| Compound | Space group | Case | Method | Calculated band gap [eV] | experiment |
|---|---|---|---|---|---|
| C1 Mo1 | P3m1, no. 156 | - | DFT (r2SCAN) | 0.00 | C1 Mo1 (phase not stated): band gap 0 eV (a metal, no gap) |
| La3Y3TaNbS14 | P1 | - | DFT (LDA) | 0.95 | - |
| Mo1 O12 Te3 | R$\bar{3}$, no. 148 | +1% biaxial strain in (0001), no Poisson relaxation | HSE06@PBE | 3.01 | - |
| ordered Cd$_{0.8}$Hg$_{0.2}$S$_{0.4}$Te$_{0.6}$ | Cm, no. 8 | (100) in-plane biaxial strain of -1% | HSE06@PBE | 0.75 | - |